We ran r2SCAN+rVV10 on an α-In2Se3-type monolayer of Ga2S3 (at +4% biaxial strain, in a form with sixfold metals and the middle anion centred (AbCaB), on the polar form's lattice) (remark: not checked against measurements) and found that its energy relative to the polar form is 628.80 meV per 5-atom cell.
When an α-In2Se3-type monolayer of Ga2Se3 (at -4% biaxial strain, in a form with sixfold metals and the middle anion moved towards a lower metal, on the polar form's lattice) is calculated with DFT-LDA (remark: not checked against measurements; the gap closes away from the polar form, so it's sensitive to the k-mesh), the energy relative to the polar form is 33.94 meV per 5-atom cell.
When a 2D In2S3 monolayer of the α-In2Se3 structure type (in a form with sixfold metals and the middle anion centred (AbCaB), on the polar form's lattice) is calculated with DFT-LDA (remark: not checked against measurements), the energy relative to the polar form is -12.18 meV per 5-atom cell.
We ran GGA-PBEsol on the In2Se3 monolayer (α-In2Se3 type) (in a form that is polar, but stacked as AbBaC, on the polar form's lattice) (remark: not checked against measurements) and found that its energy relative to the polar form is 9.14 meV per 5-atom cell.